LiAgMg2Pd(PO4)2(SO4) (space group C2/c), (110) surface by r²SCAN+rVV10 -> surface energy σ 0.79 J m⁻²
AlSi3AsSe6 (space group R3m), (0001) surface by r²SCAN+rVV10 (remark: may be polar) -> surface energy σ 0.35 J m⁻²
ScSe2 (space group P-3m1), (0001) surface by r²SCAN+D4 -> surface energy σ 0.19 J m⁻²
monoclinic TiO, (010) surface by DFT (r2SCAN) -> surface energy σ 1.37 J m⁻²
Li2CuO2 (space group Immm), (011) surface by r²SCAN+U -> surface energy σ 1.32 J m⁻²
SrPb2Bi (space group P4/mmm), (111) surface by r²SCAN+rVV10 -> surface energy σ 0.53 J m⁻²
BaB2C2 (space group P4/mbm), (001) surface by DFT (r2SCAN) -> surface energy σ 0.94 J m⁻²
La7AcZr6N14 (space group R-3), (2-1-13) surface by DFT (r2SCAN) -> surface energy σ 1.02 J m⁻²